PBEsol on HSE06 geometries run on C (space group Fd-3m), Be on C's site next to a vacancy of C, charge -1, spin 1/2, about Cs symmetry finished: net unpaired spin on all beryllium atoms combined = 0.01 electrons, net unpaired spin on all carbon atoms combined = 0.99 electrons